Calculated properties

Calculations on V_O–N complex near the a-HfO2/a-In2O3 interface (a-HfO2 side of interface 1, d = 2.0 Å) with TASK (remark: one site in one model; includes a wider rearrangement of the stack; the same calculation in HSE06 missed its lab check) yield a transition level above valence band of amorphous In2O3 (+1/-1) of 1.56 eV.